We ran vdW-DF3-opt2 on Cu9AlIn2 (Immm) (remark: doubtful: it includes the strain energy of another functional's geometry) and found that its alloy formation enthalpy from the Fm$\bar{3}$m parent compounds Cu$_3$Al and Cu$_3$In is -2.168 meV/atom.